Calculated properties

optB88-vdW gives the (101) surface of WIr5Al4 (space group P4/mmm) (11.4 Å film) a density of states within about 0.2 eV of the Fermi level of 0.392 states/eV per atom.
mBEEF gives the (100) surface of V5Au (space group Cmmm) (6.5 Å film) a density of states within about 0.2 eV of the Fermi level of 1.343 states/eV per atom.
WC predicts that the point defect Zn_Ti in Ti2C (dititanium carbide) (space group I41/amd, no. 141) (on 1 of 16 sublattice sites) has a density of states within about 0.4 eV of the Fermi level of 0.603 states/eV per atom.
r2SCAN meta-GGA gives the (11-20) surface of Nb4AlSiC2 (space group P-6m2) (6.3 Å film) a surface energy of 2.5 J/m2.
M11 predicts that ScInAlN3 (space group C2/c) has a calculated widest gap near the Fermi level of 8.213 eV and a calculated gap between filled and empty levels of 8.213 eV.
DFT (PBEsol) predicts that the point defect Ga_Hg in Cu2HgSe2SiTe2 (space group Fmm2, no. 42) (on 1 of 4 sublattice sites) has a substitution energy of 0.1 eV.
r²SCAN+D3(BJ) gives the neutral point defect V_In (site 3 of 5) in La-Cu-In compound La2CuIn7 (space group P4mm, no. 99) (30-atom supercell, elemental reference states) a formation energy of -0.2 eV.
r2SCAN meta-GGA predicts that the Sc-Au-Al compound Sc2AuAl3 (space group R-3m, no. 166) has a lattice constant a of 5.368 Å and a lattice constant c of 12.89 Å.